Calculated properties

## V_O defect in a stack of a-Al2O3 sandwiched between TiN(001) electrodes, with added O at an areal density of 5.2 nm⁻², 9.3 Å from the electrode's outer plane at interface 2, in the amorphous Al2O3, at a site bonded to 4 Al, 8.6×10¹³ per cm²
LAK results
remark: one site in one model
charge state q(EF = EF,electrode): 2 e
electron transfer to the electrode from the defect (QTAIM/Bader), number of electrons: 0.72

## an O vacancy in a stack of amorphous Al2O3 between TaN(001) electrodes with 4.8 more O per nm², 9.5 Å from the electrode's outer plane at interface 1, in the amorphous Al2O3, at a site bonded to 2 Al, 8.0×10¹³ per cm²
r²SCAN results
remark: one site in one model
charge state q(EF = EF,electrode): 0.00 e
nearest Al-Al distance spanning the vacancy: 2.69 angstrom

## C_O in a stack of (010)-oriented m-HfO2 between (001)-oriented TiN electrodes, 9.3 Å from the electrode's outer plane at interface 1, in the monoclinic HfO2, at a site bonded to 3 Hf, 9.4×10¹³ per cm²
r²SCAN results
remark: one site in one model
charge state q(EF = EF,electrode): -2 e
electron transfer to the electrode from the defect (QTAIM/Bader), number of electrons: -0.89
Bader charge of the C atom: -1.93 e
d(C–Hf), shortest bond of the C atom: 2.07 angstrom

## substitutional Cl on the O site in the TiN(001)/m-ZrO2(010)/TiN(001) MIM stack, O-rich by 5.5 per nm², 10.4 Å from the electrode's outer plane at interface 1, in the monoclinic ZrO2, at a site bonded to 3 Zr, 9.2×10¹³ per cm²
LAK results
remark: one site in one model
charge state q(EF = EF,electrode): 1 e
electron transfer to the electrode from the defect (QTAIM/Bader), number of electrons: 0.39
Bader charge of the Cl atom: -0.71 e